First-principles data

r2SCAN meta-GGA gives hexagonal Al3NiNb3Ge2 [P-62m] a modulus of rigidity of 76.1 GPa, a Young's modulus (Y) of 198 GPa, a Poisson's coefficient ν of 0.30, a theoretical density of 6.86 g/cm^3, a bulk modulus of 169 GPa and a universal anisotropy index (5G_V/GR + KV/KR − 6) of 0.35.
r2SCAN meta-GGA gives cubic Laves phase Ni2Y a modulus of rigidity of 50.6 GPa, a Young's modulus (Y) of 134 GPa, a Poisson's coefficient ν of 0.33, a theoretical density of 7.59 g/cm^3, a bulk modulus of 129 GPa and a universal anisotropy index (5G_V/GR + KV/KR − 6) of 0.26.
r2SCAN meta-GGA gives orthorhombic NbZrO4F [P222_1] a modulus of rigidity of 68.1 GPa, a Young's modulus (Y) of 178 GPa, a Poisson's coefficient ν of 0.31, a theoretical density of 4.75 g/cm^3, a bulk modulus of 149 GPa and a universal anisotropy index (5G_V/GR + KV/KR − 6) of 1.3.
r2SCAN meta-GGA predicts that tetragonal Ni2CaP2 [P4/nmm] has a modulus of rigidity of 56.0 GPa, a Young's modulus (Y) of 146 GPa, a Poisson's coefficient ν of 0.31, a theoretical density of 5.09 g/cm^3, a bulk modulus of 125 GPa and a universal anisotropy index (5G_V/GR + KV/KR − 6) of 0.13.
r2SCAN meta-GGA predicts that orthorhombic MgSiAsP [I2_12_12_1] has a modulus of rigidity of 34.9 GPa, a Young's modulus (Y) of 90.2 GPa, a Poisson's coefficient ν of 0.29, a theoretical density of 2.98 g/cm^3, a bulk modulus of 71.1 GPa and a universal anisotropy index (5G_V/GR + KV/KR − 6) of 1.2.
r2SCAN+rVV10 predicts that HgCdTeSe [R3m] has a modulus of rigidity of 13.3 GPa, a Young's modulus (Y) of 36.5 GPa, a Poisson's coefficient ν of 0.37, a theoretical density of 6.83 g/cm^3, a bulk modulus of 47.5 GPa and a universal anisotropy index (5G_V/GR + KV/KR − 6) of 1.4.
r2SCAN+rVV10 gives triclinic C13H13NO [P-1] a modulus of rigidity of 5.7 GPa, a Young's modulus (Y) of 15.0 GPa, a Poisson's coefficient ν of 0.31, a theoretical density of 1.36 g/cm^3, a bulk modulus of 12.4 GPa and a universal anisotropy index (5G_V/GR + KV/KR − 6) of 4.2.
r2SCAN meta-GGA gives Ti2PdZn2 [Cmmm] a modulus of rigidity of 50.1 GPa, a Young's modulus (Y) of 133 GPa, a Poisson's coefficient ν of 0.33, a theoretical density of 7.29 g/cm^3, a bulk modulus of 129 GPa and a universal anisotropy index (5G_V/GR + KV/KR − 6) of 5.0.
r2SCAN meta-GGA gives trigonal LiSbTeO6 [P-31c] a modulus of rigidity of 33.5 GPa, a Young's modulus (Y) of 87.3 GPa, a Poisson's coefficient ν of 0.30, a theoretical density of 5.32 g/cm^3, a bulk modulus of 54.9 GPa and a universal anisotropy index (5G_V/GR + KV/KR − 6) of 6.8.
r2SCAN+rVV10 gives monoclinic Sn5Rb6I6F10 [C2/m] a modulus of rigidity of 7.2 GPa, a Young's modulus (Y) of 19.2 GPa, a Poisson's coefficient ν of 0.33, a theoretical density of 4.46 g/cm^3, a bulk modulus of 18.0 GPa and a universal anisotropy index (5G_V/GR + KV/KR − 6) of 3.0.
r2SCAN meta-GGA gives orthorhombic Mn8Si2B3 [Pmmn] a modulus of rigidity of 115 GPa, a Young's modulus (Y) of 275 GPa, a Poisson's coefficient ν of 0.20, a theoretical density of 6.23 g/cm^3, a bulk modulus of 153 GPa and a universal anisotropy index (5G_V/GR + KV/KR − 6) of 0.38.
r2SCAN meta-GGA gives V2MoMnB4 [Pmm2] a modulus of rigidity of 218 GPa, a Young's modulus (Y) of 514 GPa, a Poisson's coefficient ν of 0.18, a theoretical density of 6.64 g/cm^3, a bulk modulus of 267 GPa and a universal anisotropy index (5G_V/GR + KV/KR − 6) of 0.07.
r2SCAN meta-GGA predicts that Sc2NiZn [P4/mmm] has a modulus of rigidity of 48.1 GPa, a Young's modulus (Y) of 124 GPa, a Poisson's coefficient ν of 0.29, a theoretical density of 5.22 g/cm^3, a bulk modulus of 96.3 GPa and a universal anisotropy index (5G_V/GR + KV/KR − 6) of 0.21.
r2SCAN meta-GGA predicts that orthorhombic Ni2Ti4Zr [Cmmm] has a modulus of rigidity of 42.2 GPa, a Young's modulus (Y) of 115 GPa, a Poisson's coefficient ν of 0.36, a theoretical density of 5.82 g/cm^3, a bulk modulus of 135 GPa and a universal anisotropy index (5G_V/GR + KV/KR − 6) of 0.32.
r2SCAN meta-GGA gives tetragonal Ni5ScSb [P4/mmm] a modulus of rigidity of 56.9 GPa, a Young's modulus (Y) of 152 GPa, a Poisson's coefficient ν of 0.33, a theoretical density of 7.92 g/cm^3, a bulk modulus of 150 GPa and a universal anisotropy index (5G_V/GR + KV/KR − 6) of 0.73.
r2SCAN meta-GGA predicts that cubic AlIrMnNb [F-43m] has a modulus of rigidity of 129 GPa, a Young's modulus (Y) of 329 GPa, a Poisson's coefficient ν of 0.27, a theoretical density of 10.8 g/cm^3, a bulk modulus of 242 GPa and a universal anisotropy index (5G_V/GR + KV/KR − 6) of 0.01.
r2SCAN meta-GGA predicts that monoclinic ZnCuNi3La [P2/m] has a modulus of rigidity of 52.5 GPa, a Young's modulus (Y) of 138 GPa, a Poisson's coefficient ν of 0.32, a theoretical density of 8.31 g/cm^3, a bulk modulus of 124 GPa and a universal anisotropy index (5G_V/GR + KV/KR − 6) of 0.41.
r2SCAN meta-GGA gives NaCuTiS3 [Pnma] a modulus of rigidity of 23.4 GPa, a Young's modulus (Y) of 60.1 GPa, a Poisson's coefficient ν of 0.29, a theoretical density of 3.47 g/cm^3, a bulk modulus of 42.1 GPa and a universal anisotropy index (5G_V/GR + KV/KR − 6) of 3.1.
r2SCAN+rVV10 predicts that Ag2GeSbTe4 [P2/m] has a modulus of rigidity of 26.6 GPa, a Young's modulus (Y) of 69.8 GPa, a Poisson's coefficient ν of 0.31, a theoretical density of 7.26 g/cm^3, a bulk modulus of 61.7 GPa and a universal anisotropy index (5G_V/GR + KV/KR − 6) of 0.85.
r2SCAN meta-GGA gives Ni6AlAs [P4/mmm] a modulus of rigidity of 91.1 GPa, a Young's modulus (Y) of 238 GPa, a Poisson's coefficient ν of 0.31, a theoretical density of 8.55 g/cm^3, a bulk modulus of 205 GPa and a universal anisotropy index (5G_V/GR + KV/KR − 6) of 0.57.
r2SCAN meta-GGA gives Pd2As [P-62m] a modulus of rigidity of 14.9 GPa, a Young's modulus (Y) of 43.4 GPa, a Poisson's coefficient ν of 0.45, a theoretical density of 10.2 g/cm^3, a bulk modulus of 151 GPa and a universal anisotropy index (5G_V/GR + KV/KR − 6) of 0.64. Experimentally, it has a density of 10.33 g/cm³ (β, Fe2P type (C22), directly measured density).
r2SCAN meta-GGA predicts that MgRh6Cu [C2/m] has a modulus of rigidity of 102 GPa, a Young's modulus (Y) of 264 GPa, a Poisson's coefficient ν of 0.30, a theoretical density of 10.7 g/cm^3, a bulk modulus of 222 GPa and a universal anisotropy index (5G_V/GR + KV/KR − 6) of 0.63.
r2SCAN meta-GGA predicts that monoclinic V2MgCu2O8 [P2_1/c] has a modulus of rigidity of 45.9 GPa, a Young's modulus (Y) of 120 GPa, a Poisson's coefficient ν of 0.30, a theoretical density of 4.12 g/cm^3, a bulk modulus of 98.8 GPa and a universal anisotropy index (5G_V/GR + KV/KR − 6) of 0.53.
r2SCAN meta-GGA gives tetragonal CuRuSc2 [P4/mmm] a modulus of rigidity of 51.1 GPa, a Young's modulus (Y) of 134 GPa, a Poisson's coefficient ν of 0.31, a theoretical density of 6.32 g/cm^3, a bulk modulus of 114 GPa and a universal anisotropy index (5G_V/GR + KV/KR − 6) of 0.17.